Calculated properties

When vanadium substituting for Nb (next to 12 Co, 1 Nb and 3 W) in Co8WNb2Ta (P3m1, #156) (1 in 6) is calculated with MACE-MPA-0 (machine-learned potential), the energy of substitution is 0.42 eV.

When As substituting for S (site 1 of 6) in ordered Cd0.875Hg0.125S0.75Te0.25 (P3m1, #156) (1 in 18) is calculated with GGA-PBEsol, the energy of substitution is 2.03 eV.

When Zr substituting for Al in A15 AlMo3 (1 in 8) is calculated with r²SCAN, the energy of substitution is 2.00 eV.

When I substituting for Te in Y4As3Te (P6_3/mmc, #194) (1 in 6) is calculated with GGA-PBEsol, the energy of substitution is 0.64 eV.